DFT results

In3AlP3As (space group R3m), neutral missing Al atom, 32-atom simulation cell, with respect to the elemental phases | DFT-PBE | defect formation enthalpy ΔH_f 4.60 eV
Hf4SnGeSi2O16 (space group P-4m2), neutral missing O atom (site 3 of 4), 24-atom simulation cell, with respect to the elemental phases | DFT-PBEsol (remark: doubtful: it includes the strain energy of another functional's geometry) | defect formation enthalpy ΔH_f 3.52 eV